Simulation summary

Calculations on tetragonal Ga2InI3 (I4/mmm) with r²SCAN+rVV10 yield a VB1–VB2 splitting of 0.75 eV.
Calculations on monoclinic Sn2AgLaSe4 (P2/m) with r²SCAN+rVV10 yield a VB1–VB2 splitting of 0.79 eV.
With r2SCAN, we obtain for rhombohedral Rb3B12H12I (R-3m) a VB1–VB2 splitting of 0.00 eV.
Calculations on tetragonal In2CuAgS4 (I-4) with r2SCAN yield a VB1–VB2 splitting of 0.00 eV.
With r2SCAN, we obtain for BaBe2AsP (I4mm) a VB1–VB2 splitting of 0.00 eV.
Calculations on KLa2GaO5 (I4/mcm) with r2SCAN yield a VB1–VB2 splitting of 0.06 eV.
With r2SCAN, we obtain for trigonal CdMgS2 (P3m1) a VB1–VB2 splitting of 0.00 eV.
With r²SCAN+rVV10, we obtain for Sr9As4S15 (R3m) a VB1–VB2 splitting of 0.00 eV.